Calculated properties

r²SCAN predicts that high-temperature barium germanate has a density-of-states mass of the electrons of 0.43 mₑ, a density-of-states mass of the holes of 10.93 mₑ, an electrons' least distance to the next band, among the states near their edge of 0.91 eV, an electron mass in the lightest direction of 0.42 mₑ, an electron mass in the heaviest direction of 0.46 mₑ and a distance from the electrons' edge to the other spin's of 0.00 eV. r2SCAN+rVV10 predicts that Tl$_2$PbCr$_2$O$_8$ (R$\bar{3}$m) has a density-of-states mass of the electrons of 3.91 mₑ, a density-of-states mass of the holes of 5.53 mₑ, an electrons' least distance to the next band, among the states near their edge of 0.00 eV, an electron mass in the lightest direction of 1.29 mₑ, an electron mass in the heaviest direction of 9.79 mₑ and a distance from the electrons' edge to the other spin's of 0.00 eV. r2SCAN+rVV10, without spin-orbit coupling, at 300 K predicts that CdZn2Te2S (Cmc21) has a density-of-states mass of the electrons of 0.13 mₑ and a density-of-states mass of the holes of 0.90 mₑ. r2SCAN+rVV10 gives Be$_2$Sn$_2$As$_3$P (C2) a density-of-states mass of the electrons of 0.69 mₑ, a density-of-states mass of the holes of 0.71 mₑ, an electrons' least distance to the next band, among the states near their edge of 0.05 eV, an electron mass in the lightest direction of 0.24 mₑ, an electron mass in the heaviest direction of 1.62 mₑ and a distance from the electrons' edge to the other spin's of 0.00 eV. r2SCAN, without spin-orbit coupling, at 300 K predicts that MgBeTe$_2$ (I$\bar{4}$2d) has a density-of-states mass of the electrons of 0.39 mₑ and a density-of-states mass of the holes of 1.11 mₑ. r2SCAN+U+rVV10, without spin-orbit coupling, at 300 K predicts that Sr2NiUO6 (P21/c) has a density-of-states mass of the electrons of 39.99 mₑ and a density-of-states mass of the holes of 2.26 mₑ. r²SCAN predicts that Cd$_3$BeS$_4$ (I$\bar{4}$2m) has a density-of-states mass of the electrons of 0.21 mₑ, a density-of-states mass of the holes of 1.64 mₑ, an electrons' least distance to the next band, among the states near their edge of 1.56 eV, an electron mass in the lightest direction of 0.21 mₑ, an electron mass in the heaviest direction of 0.23 mₑ and a distance from the electrons' edge to the other spin's of 0.00 eV. r2SCAN+rVV10 gives bismuth tungstate (Bi$_2$WO$_6$) (Aea2) a density-of-states mass of the electrons of 2.92 mₑ, a density-of-states mass of the holes of 5.68 mₑ, an electrons' least distance to the next band, among the states near their edge of 0.99 eV, an electron mass in the lightest direction of 0.68 mₑ, an electron mass in the heaviest direction of 47.29 mₑ and a distance from the electrons' edge to the other spin's of 0.00 eV. r2SCAN+rVV10 gives rhombohedral barium titanate a density-of-states mass of the electrons of 3.19 mₑ, a density-of-states mass of the holes of 5.50 mₑ, an electrons' least distance to the next band, among the states near their edge of 0.00 eV, an electron mass in the lightest direction of 1.26 mₑ, an electron mass in the heaviest direction of 1.55 mₑ and a distance from the electrons' edge to the other spin's of 0.00 eV. In experiments on BaTiO3 (P4mm), the electron mass is 6.5 m_e (n-type). r2SCAN+rVV10 predicts that InGaO$_3$ II has a density-of-states mass of the electrons of 0.23 mₑ, a density-of-states mass of the holes of 7.76 mₑ, an electrons' least distance to the next band, among the states near their edge of 1.93 eV, an electron mass in the lightest direction of 0.22 mₑ, an electron mass in the heaviest direction of 0.23 mₑ and a distance from the electrons' edge to the other spin's of 0.00 eV. r2SCAN, without spin-orbit coupling, at 300 K gives ScGaO$_3$ (C2/m) a density-of-states mass of the electrons of 0.48 mₑ and a density-of-states mass of the holes of 5.66 mₑ. r2SCAN+rVV10 predicts that Ca3Al2O6 (R-3m) has a density-of-states mass of the electrons of 0.45 mₑ, a density-of-states mass of the holes of 3.50 mₑ, an electrons' least distance to the next band, among the states near their edge of 1.12 eV, an electron mass in the lightest direction of 0.44 mₑ, an electron mass in the heaviest direction of 0.49 mₑ and a distance from the electrons' edge to the other spin's of 0.00 eV.